Formula & Symmetry & Method & Total magnetic moment per atom [μB per atom] \\
\hline
tetragonal CuIn₂NaTe₄ & I4̄ & r2SCAN+rVV10 & 0.00 \\